First-principles data

An O atom (bonded to 1 In, 1 Ga and 2 Zn; 2.94 Å from the defect) at an O vacancy (charge 0; the missing O was bonded to 2 In, 1 Ga and 1 Zn; nearest metals Zn at 1.5 Å, In at 1.9 Å, Ga at 2.5 Å, In at 2.6 Å and Zn at 3.1 Å) in amorphous oxide with a metal composition of In:Ga:Zn = 2:1:2 was studied in LAK on r2SCAN geometries (remark: such values missed their lab check; a learned potential made the glass), where its ¹⁷O quadrupole coupling constant (C_Q) equals -1.39 MHz.
Within DFT-r2SCAN, an extra Al atom adsorbed on the terminating Al/Rh layer of CsCl-type RhAl(110) (ideal cut) (remark: this method missed its lab check on pure metals' adatoms; uses lower magnetic states in which it wasn't relaxed) is found to have a migration barrier parallel to [001] of 0.76 eV, a diffusion activation energy parallel to [001], including the defect formation energy, for the stoichiometric crystal at 300 °C of 1.57 eV, a migration barrier perpendicular to [001] of 0.79 eV and an activation energy Q for diffusion transverse to [001], formation plus migration, at exact stoichiometry and 300 °C of 1.60 eV.